DFT results

third transition state in the aqueous cleavage of the Si-Si bond of Si(OH)3-Si(GeH3)3 (a cluster model of SiGe) by HF, 3 further explicit waters, etchant at 1 mol/L, associative path; at this point: 3 H transfers by ωB97M-V/SMD//B3LYP-D4 -> net atomic charge of the silicon centre from intrinsic atomic orbitals 1.99 e, intrinsic atomic orbital (IAO) charge of the departing silicon -0.22 e
fourth transition state in the aqueous cleavage of the Si-Si bond of SiF3-Si(SiH3)2GeH3 (a cluster model of SiGe) by F⁻, 3 further explicit waters, etchant at 1 mol/L, associative path; at this point: 2 H transfers by ωB97M-V/SMD//B3LYP-D4 -> net atomic charge of the silicon centre from intrinsic atomic orbitals 2.07 e, intrinsic atomic orbital (IAO) charge of the departing silicon -0.46 e
the second intermediate in the aqueous cleavage of the Si-Si bond of Si(OH)3-SiH2F (a cluster model of silicon) by OH⁻, 3 further explicit waters, etchant at 1 mol/L, associative path; at this point: with the bond broken and a new group on the center by ωB97M-V/SMD//B3LYP-D4 -> net atomic charge of the silicon centre from intrinsic atomic orbitals 1.93 e, intrinsic atomic orbital (IAO) charge of the departing silicon 0.26 e
second intermediate in the aqueous cleavage of the Si-C bond of Si(OH)3-CH3 (a cluster model of a low-k organosilicate) by acid hydrolysis with H3O⁺, 4 further explicit waters, etchant at 1 mol/L, dissociative path; at this point: with the bond broken and nothing in its place by ωB97M-V/SMD//B3LYP-D4 -> net atomic charge of the silicon centre from intrinsic atomic orbitals 1.93 e, intrinsic atomic orbital (IAO) charge of the departing carbon -0.68 e
second intermediate in the aqueous cleavage of the Si-Sb bond of SiH2(OH)-SbH2 (a cluster model of antimony-doped silicon) by water (helped by NH3), 3 further explicit waters, etchant at 1 mol/L, associative path; at this point: with the bond broken and a new group on the center by ωB97M-V/SMD//B3LYP-D4 -> net atomic charge of the silicon centre from intrinsic atomic orbitals 1.36 e, intrinsic atomic orbital (IAO) charge of the departing antimony -0.55 e